## monoclinic HfO2 [P21/c], Lu on Hf's site next to interstitial Cu, charge +1, spin 1/2, about C1 symmetry, nucleus: Cu with 4 O at 1.90 to 1.92 Å and 2 Hf at 2.55 Å, part of the defect and with the most spin
DD-PBE0 on HSE06 geometries results
Voronoi spin population of the atom: 0.621 electrons

## Si, S_Si-N_Si associate, charge 0, spin 1/2, about C3v symmetry, nucleus: Si with 1 N at 1.83 Å and 3 Si at 2.36 to 2.42 Å, 4.58 Å from the atom with the most spin, mean of 3 alike
PBEsol on HSE06 geometries results
remark: the cell is far too small for this state; sensitive to the k-mesh
Voronoi spin population of the atom: 0.019 electrons

## 3C-SiC, Ni_Si, 3C polytype, charge +1, spin 1/2, about C3v symmetry, nucleus: Si with 4 C at 1.87 to 1.89 Å, 3.13 Å from the atom with the most spin, mean of 3 alike
r²SCAN on HSE06 geometries results
Voronoi spin population of the atom: 0.013 electrons